DFT results

Formula  Symmetry  Theory  Formation energy [eV per atom]
Mg6Ag2Pd  P-3m1, no. 164  MACE-MPA-0 (machine-learned potential)  -0.3